anosovite-type N$_5$Ta$_3$, Al replacing Ta ($\mathrm{Al_{Ta}}$), 8f Wyckoff site, 6 N neighbours at a mean 2.09 Å, elemental reservoirs by rev-vdW-DF2 with HSE06 band edges (remark: not checked against measurements) → defect formation energy at mid-gap 2.27 eV, most stable charge state with the Fermi level at midgap -2 e
wurtzite GaN (space group P63mc), vanadium (V, which isn't a vacancy) on Ga's site, with the pure elements as reservoirs by rev-vdW-DF2 with HSE06 band edges (remark: not checked against measurements) → defect formation energy at mid-gap -0.13 eV, most stable charge state with the Fermi level at midgap 1 e